DFT results

InGaZnO4 (amorphous, low density, 5.24 g/cm³), Ga atom (neighbours O at 1.83, 1.84 and 1.85 Å; H at 1.52 Å; nearest metal Ga at 2.97 Å; 1.52 Å from the defect) at an O vacancy holding one H (charge -1; as H on metal; the missing O was bonded to 1 In, 2 Ga and 1 Zn; nearest metals Zn at 1.6 Å, In at 2.0 Å, Ga at 2.3 Å, In at 3.2 Å and Ga at 3.4 Å) / HSE06 ΔSCF on r2SCAN geometries (remark: not checked against measurements; a learned potential made the glass; it may ionize in a larger cell; metals trap two of the electrons, and in HSE06 such forms are almost never as stable as charge +1; without the cell's charged background, about 0.2 eV higher per unit of positive charge) / Ga 2p XPS binding energy shift vs. the mean over Ga atoms in the defect-free film -0.49 eV
β-Ga2O3 in C2/m, Cl on O's site next to N on O's site, charge 0, on the O site with 3 Ga at 1.84 to 1.94 Å and the O site with 4 Ga at 1.87 to 2.07 Å, atom: Ga with 4 O at 1.94 to 2.06 Å, 1 N at 1.96 Å and 1 Cl at 2.44 Å, 2.0 Å from the defect / r2SCAN ΔSCF (remark: such values missed their lab check, which had only other elements) / ΔE_B(Ga 2p) relative to the same site in the perfect lattice -0.13 eV / Ga 2p core-level binding energy shift relative to the average over Ga sites in the perfect crystal -0.18 eV / Ga 2p BE shift due to initial-state effects, relative to the same lattice site in the pristine bulk 0.06 eV / core-hole screening component of the gallium 2p XPS chemical shift vs. the same crystallographic site in the defect-free crystal -0.19 eV
amorphous In-Ga-Zn oxide (In:Ga:Zn = 2:1:1), Ga atom (with a share of the trapped electrons; neighbours O at 1.86 and 1.90 Å; H at 1.99 Å; nearest metal Ga at 2.48 Å; 1.99 Å from the defect) at an O vacancy holding one H (charge -1; as H on metal; the missing O was bonded to 1 In, 1 Ga and 1 Zn; nearest metals Zn at 1.9 Å, In at 2.2 Å, Ga at 2.4 Å, Ga at 3.0 Å and Ga at 3.4 Å) / r2SCAN ΔSCF (remark: not checked against measurements; a learned potential made the glass; metals trap two of the electrons, and in HSE06 such forms are almost never as stable as charge +1; includes a lasting rearrangement of the glass; without the cell's charged background, about 0.2 eV higher per unit of positive charge) / Ga 2p XPS binding energy shift vs. the mean over Ga atoms in the defect-free film 0.02 eV